[PET-MAD-S 1.6 (machine-learned potential)] AsNb₃P₃Ta [Cm] (remark: without LO-TO splitting): highest phonon wavenumber at q = 0 (without LO–TO splitting) = 378 cm-1
[BLYP+D3(BJ)] As₂CdCs₄ [R3̄m] (remark: without LO-TO splitting): highest phonon wavenumber at q = 0 (without LO–TO splitting) = 243 cm-1
[MACE-MPA-0 (machine-learned potential)] Cr₄GaNiS₈ [F4̄3m] (remark: without LO-TO splitting): highest phonon wavenumber at q = 0 (without LO–TO splitting) = 342 cm-1
[LDA] ZrFe2In [P4/mmm] (remark: without LO-TO splitting): highest phonon wavenumber at q = 0 (without LO–TO splitting) = 261 cm-1
[r²SCAN+D3(BJ)] C₄H₈N₁₀S₈ [P1̄] (remark: without LO-TO splitting): highest phonon wavenumber at q = 0 (without LO–TO splitting) = 3379 cm-1
[MACE-MPA-0 (machine-learned potential)] Cd₂In₃MnZn [C2/m] (remark: without LO-TO splitting): highest phonon wavenumber at q = 0 (without LO–TO splitting) = 167 cm-1
[MACE-MPA-0 (machine-learned potential)] AlCoHgRh [F4̄3m] (remark: without LO-TO splitting): highest phonon wavenumber at q = 0 (without LO–TO splitting) = 227 cm-1
[PET-OMat-S (machine-learned potential)] AuCs₃K₂P₂ [R3̄m] (remark: without LO-TO splitting): highest phonon wavenumber at q = 0 (without LO–TO splitting) = 280 cm-1
[PET-OMAD-S (machine-learned potential)] SnAu2SbBi2 [Cm] (remark: doubtful; without LO-TO splitting): highest phonon wavenumber at q = 0 (without LO–TO splitting) = 129 cm-1
[EAM (force field)] FeNi₆ [R3̄m] (remark: without LO-TO splitting): highest phonon wavenumber at q = 0 (without LO–TO splitting) = 311 cm-1
[PET-OMat-S (machine-learned potential)] O₆PdRhSr [P312] (remark: without LO-TO splitting): highest phonon wavenumber at q = 0 (without LO–TO splitting) = 618 cm-1
[PBEsol] dimolybdenum phosphide [I4/mcm] (remark: without LO-TO splitting): highest phonon wavenumber at q = 0 (without LO–TO splitting) = 401 cm-1
[MACE-MPA-0 (machine-learned potential)] C₂HfTi₂ [P6₃/mmc] (remark: without LO-TO splitting): highest phonon wavenumber at q = 0 (without LO–TO splitting) = 605 cm-1
[r²SCAN] Ce2Rh3Al [R-3m] (remark: without LO-TO splitting): highest phonon wavenumber at q = 0 (without LO–TO splitting) = 374 cm-1
[PBEsol] PbCdF4 [P4/mmm] (remark: without LO-TO splitting): highest phonon wavenumber at q = 0 (without LO–TO splitting) = 368 cm-1
[PET-MAD-S 1.6 (machine-learned potential)] AuLuTe₂ [R3̄m] (remark: without LO-TO splitting): highest phonon wavenumber at q = 0 (without LO–TO splitting) = 136 cm-1
[HSE06] Cr₃Zn [Cmmm] (remark: without LO-TO splitting): highest phonon wavenumber at q = 0 (without LO–TO splitting) = 329 cm-1
[MACE-MPA-0 (machine-learned potential)] Co₉MoTa₂ [R3m] (remark: without LO-TO splitting): highest phonon wavenumber at q = 0 (without LO–TO splitting) = 271 cm-1
[PET-OMAD-S (machine-learned potential)] Cs2Cd2AsBi [P4mm] (remark: without LO-TO splitting): highest phonon wavenumber at q = 0 (without LO–TO splitting) = 147 cm-1
[r²SCAN+D3(BJ)] C₄H₁₀N₂S₄ [P2₁/c], at 8 GPa (remark: without LO-TO splitting): highest phonon wavenumber at q = 0 (without LO–TO splitting) = 3416 cm-1
[PET-MAD-S 1.6 (machine-learned potential)] Ca4ZnPb2 [R-3m] (remark: without LO-TO splitting): highest phonon wavenumber at q = 0 (without LO–TO splitting) = 169 cm-1
[PET-MAD-S 1.6 (machine-learned potential)] Mg₄SSe₂Te [R3m] (remark: without LO-TO splitting): highest phonon wavenumber at q = 0 (without LO–TO splitting) = 371 cm-1
[PET-OMat-S (machine-learned potential)] AlAs₂Ga₅N₄ [Cm] (remark: without LO-TO splitting): highest phonon wavenumber at q = 0 (without LO–TO splitting) = 629 cm-1
[PET-OMat-S (machine-learned potential)] Hf₆RuSeTe [P6̄] (remark: without LO-TO splitting): highest phonon wavenumber at q = 0 (without LO–TO splitting) = 176 cm-1
[r²SCAN] cotunnite (PbCl2) [Pnma] (remark: without LO-TO splitting): highest phonon wavenumber at q = 0 (without LO–TO splitting) = 223 cm-1
[PET-OMat-S (machine-learned potential)] Ag₆Ir [I4/mmm] (remark: without LO-TO splitting): highest phonon wavenumber at q = 0 (without LO–TO splitting) = 165 cm-1
[PBEsol] AuLuO₂ [R3̄m] (remark: without LO-TO splitting): highest phonon wavenumber at q = 0 (without LO–TO splitting) = 663 cm-1
[PBEsol] AlO₆Pb₂Ta [Fm3̄m] (remark: without LO-TO splitting): highest phonon wavenumber at q = 0 (without LO–TO splitting) = 826 cm-1
[PBEsol] AlRe₂V₃ [P4/mmm] (remark: without LO-TO splitting): highest phonon wavenumber at q = 0 (without LO–TO splitting) = 356 cm-1
[HSE06] AlHfNiPd [F4̄3m] (remark: without LO-TO splitting): highest phonon wavenumber at q = 0 (without LO–TO splitting) = 254 cm-1
[PBEsol] Cs2HfF4I2 [I4/mmm] (remark: without LO-TO splitting): highest phonon wavenumber at q = 0 (without LO–TO splitting) = 591 cm-1
[PBEsol+D3] AsBaHMg [P4/nmm] (remark: without LO-TO splitting): highest phonon wavenumber at q = 0 (without LO–TO splitting) = 829 cm-1